HSE12 run on trigonal SrPtIn in P31m, No. 157, Sn_In, 1 of 9 replaced finished: D(E) averaged from about 0.4 eV below to about 0.4 eV above EF = 0.377 states/eV per atom
PBEsol run on tetragonal NbNi2Al in P4/mmm, No. 123, Au_Ni, Au doping level: 25% finished: D(E) averaged from about 0.4 eV below to about 0.4 eV above EF = 0.724 states/eV per atom
PBEsol run on tetragonal CrPt2Ni in P4/mmm, No. 123, W_Cr, W doping level: 25% finished: D(E) averaged from about 0.4 eV below to about 0.4 eV above EF = 0.993 states/eV per atom, spin polarization ratio near the Fermi energy = 52.66 %, cell spin magnetic moment = 9.169 μB, largest single-site spin moment (m_max) = 2.827 μB
r2SCAN run on orthorhombic Sc7Te in Cmcm, No. 63, Se_Te, 1 of 4 replaced finished: D(E) averaged from about 0.4 eV below to about 0.4 eV above EF = 1.201 states/eV per atom
LDA run on Sc5BiTe4 in C2/m, Se substituting for Te (site 1 of 2), 1 in 12 finished: D(E) averaged from about 0.4 eV below to about 0.4 eV above EF = 0.677 states/eV per atom
PBEsol run on orthorhombic Y2Ge3 in Immm, No. 71, neutral Y_i, supercell of 25 atoms finished: D(E) averaged from about 0.4 eV below to about 0.4 eV above EF = 0.470 states/eV per atom
r2SCAN+SOC run on trigonal HfTa5C6 in P-3m1, No. 164, neutral V_Ta (site 2 of 3), supercell of 48 atoms finished: D(E) averaged from about 0.4 eV below to about 0.4 eV above EF = 0.270 states/eV per atom
r2SCAN run on monoclinic Mn3CrCo4Ge4 in C2/m, No. 12 finished: D(E) averaged from about 0.4 eV below to about 0.4 eV above EF = 0.494 states/eV per atom, spin polarization ratio near the Fermi energy = 3.42 %, largest single-site spin moment (m_max) = 3.604 μB, formation energy referenced to the P63/mmc phases of MnCoGe and CrCoGe = 0.947 meV per atom
PBEsol run on trigonal Nb4W3C3N4 in P3m1, No. 156 finished: D(E) averaged from about 0.4 eV below to about 0.4 eV above EF = 0.194 states/eV per atom
vdW-DF-cx run on tetragonal ZrIr2Cu in P4/mmm, No. 123, Au_Ir, Au doping level: 25% finished: D(E) averaged from about 0.4 eV below to about 0.4 eV above EF = 0.297 states/eV per atom
HSE12 run on monoclinic CaNi4Ga8 in C2/m, No. 12 finished: D(E) averaged from about 0.4 eV below to about 0.4 eV above EF = 0.239 states/eV per atom
PBEsol run on trigonal Zr6Al2P in P31m, No. 157, neutral Zr_Al, supercell of 54 atoms finished: D(E) averaged from about 0.4 eV below to about 0.4 eV above EF = 0.934 states/eV per atom
PBEsol+SOC run on cubic MgTb in Pm-3m, No. 221, Mn_Mg, Mn doping level: 25% finished: D(E) averaged from about 0.4 eV below to about 0.4 eV above EF = 3.559 states/eV per atom, cell spin magnetic moment = 26.92 μB, largest single-site spin moment (m_max) = 5.638 μB, maximum absolute m_orb over all atomic sites = 1.734 μB
r2SCAN run on orthorhombic Cu2SiSe3 in Imm2, No. 44 finished: D(E) averaged from about 0.4 eV below to about 0.4 eV above EF = 0.114 states/eV per atom
r2SCAN run on Ta3AlC2 MAX phase, Mg_Al, 1 of 8 replaced finished: D(E) averaged from about 0.4 eV below to about 0.4 eV above EF = 0.233 states/eV per atom
r2SCAN+SOC run on tetragonal Sc2HfRu3 in P4/mmm, No. 123, neutral V_Sc, supercell of 24 atoms finished: D(E) averaged from about 0.4 eV below to about 0.4 eV above EF = 0.826 states/eV per atom
OFR2 run on MgIrNiGa in F-43m finished: D(E) averaged from about 0.4 eV below to about 0.4 eV above EF = 0.404 states/eV per atom
HISS run on tetragonal TiTaV2Ge2 in P4mm, No. 99 finished: D(E) averaged from about 0.4 eV below to about 0.4 eV above EF = 0.275 states/eV per atom
MS-PBEl run on mitrofanovite Pt3Te4 finished: D(E) averaged from about 0.4 eV below to about 0.4 eV above EF = 0.329 states/eV per atom
HSE12s run on Nb5Si3 in Fmmm finished: D(E) averaged from about 0.4 eV below to about 0.4 eV above EF = 0.325 states/eV per atom
PBEsol run on AgCuPS4 in I-4, neutral S-on-Ag antisite, 35-atom cell finished: D(E) averaged from about 0.4 eV below to about 0.4 eV above EF = 0.503 states/eV per atom
vdW-DF2 run on triclinic Ba2Al3 in P-1, No. 2, Hg_Al (site 1 of 2), 1 of 18 replaced finished: D(E) averaged from about 0.4 eV below to about 0.4 eV above EF = 0.626 states/eV per atom
LDA run on C54 titanium disilicide, Sn_Ti, 1 of 12 replaced finished: D(E) averaged from about 0.4 eV below to about 0.4 eV above EF = 0.393 states/eV per atom
SCAN+rVV10 run on orthorhombic WAl3 in Pmm2, No. 25, Ta_W, 1 of 8 replaced finished: D(E) averaged from about 0.4 eV below to about 0.4 eV above EF = 0.318 states/eV per atom